DFT results

Task: estimate the transition-state theory on ωB97M-V//r2SCAN+rVV10 result for the reaction Hf(NO3)4 → Hf(NO3)3* + NO3* at a full inhibitor layer of acetic acid (bound by AcOH + OH* → C2H3O2* + H2O; 6.7 per nm²) on a-HfO2 with a surface OH coverage of 6.7 per nm² (at a gas pressure of 10 Pa, in a 1.19 nm² simulation cell) (remark: not checked against measurements; a higher saddle may lie on the way; a surface atom is drawn up, over an unknown barrier; no saddle was found; one patch of a glass that a learned potential made; the product can fall back, so it assumes a further step that takes 1 s; the products lie above the transition state; with estimated vibrations).
Answer: log10 of the site-normalized net reaction rate in s⁻¹ at 150 °C, with competing channels neglected -26.7, log10 of the site-normalized net reaction rate in s⁻¹ at 250 °C, with competing channels neglected -21.7 and log10 of the site-normalized net reaction rate in s⁻¹ at 350 °C, with competing channels neglected -20.1

Q: What does r2SCAN+rVV10 give for the reaction CH3O3S* + H2O → MeSO3H + OH* at a full inhibitor layer of methanesulfonic acid (bound by MeSO3H → CH3SO3* + ½ H2; 5.7 per nm²) on bare Ru(0001) surface (1.57 nm² of surface per supercell) (remark: this method missed its lab check on layers' densities and losses; the reference surface relaxed to a lower form)?
A: The reaction energy before product desorption, relative to the separated reactants is 0.18 eV, the ΔEr for non-interacting reactants going to non-interacting products is 1.33 eV and the desorption energy E_des of the gas-phase product is 1.16 eV.

Q: What does transition-state theory on optB88-vdW//r2SCAN+rVV10 give for the reaction [C2H5S]* + Ru(tmm)(CO)3 → [C2H5S]Ru(tmm)(CO)2* + CO (Ru(tmm)(CO)3 = tricarbonyl(trimethylenemethane)ruthenium) at a full inhibitor layer of diethyl sulfide (bound by Et2S → C2H5S* + C2H5*; 2.2 per nm²) on bare TiN(100) (1.78 nm² cell, gas at 10 Pa) (remark: not checked against measurements; a higher saddle may lie on the way; an unconfirmed saddle; other bonds change too; the separated products may be too high; with estimated vibrations)?
A: The log10 of the site-normalized net reaction rate in s⁻¹ at 150 °C, with competing channels neglected is -10.3, the log10 of the site-normalized net reaction rate in s⁻¹ at 250 °C, with competing channels neglected is -8.8 and the log10 of the site-normalized net reaction rate in s⁻¹ at 350 °C, with competing channels neglected is -7.7.

Q: What does r2SCAN+rVV10 give for the reaction Ru(tmm)(CO)3 → Ru(tmm)(CO)2* + CO* (Ru(tmm)(CO)3 = tricarbonyl(trimethylenemethane)ruthenium) at a full inhibitor layer of p-toluidine (bound by toluidine → C7H8N* + ½ H2; 4.0 per nm²) on bare Cu(111) surface (1.48 nm² of surface per supercell) (remark: not checked against measurements; a surface atom is drawn up, over an unknown barrier; an unconfirmed saddle; the inhibitors move aside, over an unknown barrier)?
A: The transition-state energy relative to the separated reactants is 1.68 eV, the energy barrier with respect to the adsorbed state is 2.11 eV and the transition-state energy difference between the inhibited and uninhibited surfaces (inhibited − uninhibited, each at its best site) is 2.30 eV.